pyrite-type TiO2 in Pa-3 / PBEsol / ΔH_f -2.92 eV per atom [experiment: TiO2 (TiO2 type): formation enthalpy -3.26 eV/atom]
chalcostibite copper antimony disulfide / HSE06+D3(BJ) / calculated smallest direct gap 1.853 eV [experiment: smallest direct gap 1.6 eV (300 K, optical absorption)]
NaBSiS4 in I-4 / PET-OMAD-S (machine-learned potential) / softest optical mode frequency at q = 0 (negative if unstable) 84.35 cm-1
Al4AsSe3 in I4/mmm, keeping the Al4AsS3 lattice / HISS / calculated E_gap 0.00 eV
CaLiZrIn in F-43m / optB88-vdW / cell volume per atom 24.1 A^3/atom
TaNb2MoP4 in Pmm2 / PBEsol+DMFT / calculated E_gap 0.00 eV
Rb2SeI4 in I4/mmm / PBEsol / elastic Debye temperature θ_D 105.7 K
Mg2AlNbO6 in R3 / B1WC / calculated smallest direct gap 5.376 eV
Au3Ag in Pmm2 / HSE06 (remark: without LO-TO splitting) / highest optical phonon frequency at Γ 151 cm-1
ScZrIr2 in Fm-3m / r2SCAN / cell volume per atom 17.4 A^3/atom
InAl2BN4 in P-42m / LDA / calculated smallest direct gap 2.090 eV
Ba2MgF6 in I4/mmm, +1.5% biaxial strain in the (001) plane, other dimensions held / r2SCAN / mean distance to the closest neighbouring atom 2.256 Å / minimum first-shell coordination distance d_min of Ba 2.609 Å / longest Ba–neighbour distance in the first coordination sphere 3.214 Å
Ni2Ga2Sn in P-3m1, -3% biaxial strain in the (0001) plane / r²SCAN+SOC / calculated E_gap 0.00 eV
Cu2MoBr6 in R-3, under biaxial strain of -2.4% in the (0001) plane / optB86b-vdW / density of states within about 0.2 eV of the Fermi energy 0.475 states/eV per atom / DOS spin polarization near E_F 99.11 % / largest single-site spin moment (m_max) 1.788 Bohr magnetons
MnIr3 in P4/mmm, under biaxial strain of +0.75% in the (110) plane / PBEsol (remark: not the ground state) / lattice parameter a 3.778 Å / lattice parameter c 3.805 Å / mass density 19.31 g/cm³ / mean distance to the closest neighbouring atom 2.657 Å / minimum first-shell coordination distance d_min of Mn 2.657 Å / longest Mn–neighbour distance in the first coordination sphere 2.686 Å
Li2AlGaI8 in C2, ε = +1.5% along [001], all other strain components zero / HSE06 / calculated smallest direct gap 3.826 eV